First-principles data

Q: What does r²SCAN give for IrSn2Sb in Cmce?
A: The volumetric mass density is 10.24 g/cm³, the ΔE vs. competing phases is 210 meV atom⁻¹, the cohesion energy is 4.12 eV/atom and the DOS(E_F) is 0.43 per eV per atom.

Q: What does r²SCAN give for BaBiO2Cl in Cmcm?
A: The volumetric mass density is 6.22 g/cm³, the ΔE vs. competing phases is -58 meV atom⁻¹ and the cohesion energy is 4.50 eV/atom.

Task: estimate the HSE result for Ca2Nd2Mn2O9 in P321.
Answer: volumetric mass density 5.52 g/cm³ and ΔE vs. competing phases 31 meV atom⁻¹

Q: What does r²SCAN give for A15 Ta3Sn?
A: The volumetric mass density is 14.82 g/cm³, the ΔE vs. competing phases is 0 meV atom⁻¹, the cohesion energy is 6.87 eV/atom and the DOS(E_F) is 1.21 per eV per atom.

Experiment gives Tl4SnS3 (P4/ncc) a density of 7.85 g/cm³ (directly measured density).
Task: estimate the r²SCAN result for Tl4SnS3 in P4/ncc.
Answer: volumetric mass density 7.50 g/cm³, ΔE vs. competing phases 37 meV atom⁻¹ and cohesion energy 2.98 eV/atom

Task: estimate the r²SCAN result for PaPt in Cmcm.
Answer: volumetric mass density 15.78 g/cm³, ΔE vs. competing phases 27 meV atom⁻¹, cohesion energy 6.98 eV/atom and DOS(E_F) 1.39 per eV per atom

Q: What does r2SCAN+rVV10 give for Cs2CoO2 in I4/mmm?
A: The volumetric mass density is 4.56 g/cm³, the ΔE vs. competing phases is 50 meV atom⁻¹ and the cohesion energy is 3.78 eV/atom.

When YCl3 (monoclinic, C2/m) is measured, the density is 2.61 g/cm³ (298 K, X-ray density).
Q: What does r2SCAN+D4 give for YCl3 in P63/mmc?
A: The volumetric mass density is 2.46 g/cm³.

Experiment gives Tl3AsSe3 (R3m) a density of 7.83 g/cm³.
Q: What does r2SCAN+rVV10 give for Tl3AsSe3 in R3m?
A: The volumetric mass density is 7.63 g/cm³, the ΔE vs. competing phases is -24 meV atom⁻¹ and the cohesion energy is 2.97 eV/atom.

Experimentally, MoTe2 (P63/mmc) has a density of 7.7 g/cm³ (hexagonal, 298 K) and a cohesive energy of 4.05 eV per atom (heats of formation).
Q: What does r²SCAN give for hexagonal MoTe2?
A: The volumetric mass density is 7.20 g/cm³, the ΔE vs. competing phases is -68 meV atom⁻¹ and the cohesion energy is 3.69 eV/atom.

Task: estimate the r²SCAN result for VBO4 in I4_1/amd.
Answer: volumetric mass density 4.40 g/cm³, ΔE vs. competing phases 164 meV atom⁻¹ and cohesion energy 6.05 eV/atom

Task: estimate the r²SCAN result for Ni2PdGe2 in I4/mmm.
Answer: volumetric mass density 8.13 g/cm³, cohesion energy 4.49 eV/atom and DOS(E_F) 0.252 per eV per atom